Computed values

Task: estimate the PBEsol on rescaled r2SCAN geometries result for a free-standing (010) slab, 0.18 nm thick, of PtSi (space group Pnma) (thickness of 1 atomic plane) (remark: as cut, the layer is separate chains rather than a bonded sheet; partly reconstructed from the ideal cut).
Answer: g(E_F), electronic density of states per atom at the Fermi level 0.558 states/(eV atom)

Task: estimate the LDA on PBEsol geometries result for amorphous-phase Ta54Si36C10 (generated by melt quenching) (remark: a learned potential made the glass).
Answer: total DOS per atom at the Fermi energy 0.47 states/(eV atom)

Q: What does PBEsol on rescaled r2SCAN geometries give for a free-standing (110) slab, 0.21 nm thick, of AlIr (space group Pm-3m) (thickness of 1 atomic plane)?
A: The g(E_F), electronic density of states per atom at the Fermi level is 1.21 states/(eV atom).

Q: What does PBEsol + non-self-consistent spin-orbit coupling on rescaled r2SCAN geometries give for a free-standing (110) slab, 3.04 nm thick, of Ta (space group Im-3m) (13 monolayers) (remark: a lower magnetic state may have been missed)?
A: The g(E_F), electronic density of states per atom at the Fermi level is 1.27 states/(eV atom).

Q: What does r2SCAN on PBEsol geometries give for a random distribution of Al on the Rh sublattice of AlRh (space group Pm-3m) (defect-to-lattice-site ratio 6.1:100, corresponding to 12% of the rhodium positions)?
A: The g(E_F), electronic density of states per atom at the Fermi level is 0.36 states/(eV atom).

Q: What does r2SCAN on PBEsol geometries give for randomly located oxygen interstitial defects (O_i) in Al3Nb (space group I4/mmm) (6.2 point defects per 100 sites of the D0₂₂ lattice)?
A: The g(E_F), electronic density of states per atom at the Fermi level is 0.091 states/(eV atom).

Q: What does r²SCAN give for a free-standing [100] nanowire (d = 0.46 nm) of Al3Ti (space group I4/mmm) (D022 structure, 4 atoms per repeat, as Al3Ti) (remark: magnetic here, unlike the bulk, perhaps spuriously; functionals differ widely on its moments; another spin state competes)?
A: The N(E_F) (with broadening, E_F within the gap) is 0.0214 states/(eV atom).

Q: What does GGA-PBEsol give for a free-standing (111) slab, 0.45 nm thick, of Pt (space group Fm-3m) (2 monolayers)?
A: The g(E_F), electronic density of states per atom at the Fermi level is 2.71 states/(eV atom).

Task: estimate the GGA-PBEsol result for a random distribution of Al on the Ru sublattice of Al3Ru2 (space group I4/mmm) (defect-to-lattice-site ratio 3.0:100, corresponding to 8% of the ruthenium positions).
Answer: g(E_F), electronic density of states per atom at the Fermi level 0.29 states/(eV atom)

Task: estimate the LDA on PBEsol geometries result for randomly located nitrogen interstitial defects (N_i) in NiSi (space group Pnma) (defect-to-lattice-site ratio 3.1:100) (remark: a cell changed shape, which a film might not allow).
Answer: g(E_F), electronic density of states per atom at the Fermi level 0.29 states/(eV atom)

Q: What does r²SCAN give for a free-standing (0001) slab, 0.64 nm thick, of Ru (space group P63/mmc) (3 atomic planes, ordered array of 7.9 O adatoms per nm² on the upper surface)?
A: The Fermi-level DOS normalized per conductor atom is 0.946 states/(eV atom).

Task: estimate the PBEsol on rescaled r2SCAN geometries result for a free-standing 1.06 nm diameter [111] nanowire of Rh (space group Fm-3m) (42 atoms per repeat) (remark: functionals differ widely on its moments).
Answer: g(E_F), electronic density of states per atom at the Fermi level 1.77 states/(eV atom)